compound & space group & system & theory & substitution energy E$_{sub}$ [eV] \\
\hline
Nb$_3$WV$_2$C$_6$ & Pm & Zr replacing Nb (site 3 of 3), 1/6 substitution & HSE06 hybrid DFT & -0.70 \\